DFT results

## Ge impurity at the Σ9 (221)[1-10] symmetric tilt grain boundary in body-centered cubic Mo, substituting on the most compressed Mo site, one solute atom per 0.89 nm²
r²SCAN results
remark: this method missed its lab check
segregation energy from a substitutional site in bulk Mo (negative if bound): -1.28 eV